First-principles data

Task: estimate the DFT-PBEsol result for VPbO₂ (space group R3̄m, #166) (uniaxial [11̄00] strain of +3%).
Answer: average lateral strain -1.278 %